crystal & space group & case & method & remark & result \\
\hline
ordered Zr0.5Ti0.5S2 & P4/nbm & - & B3LYP & - & theoretical direct gap Eg,dir 1.599 eV \\
PbGeO2 & Cmc21 & lattice parameters set to SnGeO2 values & LDA & doubtful & mh* (harmonic average over directions) 1.398 m_0 \\